First-principles data

Compound & Space group & Case & Method & Result \\
\hline
rhombohedral BiFeO3 & R3c & - & GGA-PBEsol & electron effective mass 3.88 electron masses \\
CoPdNi4 & C2/m & +3% uniaxial strain along [100] & PET-OMat-S (machine-learned potential) & energy relative to the unstrained cell 4.669 meV/atom; uniaxial stress, positive in tension 4.404 GPa \\
Cd2Hg2Se3S & Pm & on the lattice of Mg2Hg2Se3S & Hartree-Fock & onset of strong absorption (10 per μm) 7.144 eV; reflectance at 589 nm 10.97 %; refractive index at 589 nm 1.991; extinction coefficient at 589 nm 0.000; refractive index at 193 nm 2.359; extinction coefficient at 193 nm 0.000 \\
VNi7Ge2 & I4/mmm & under 6 GPa & optB88-vdW & volume 12.3 Å³ per atom \\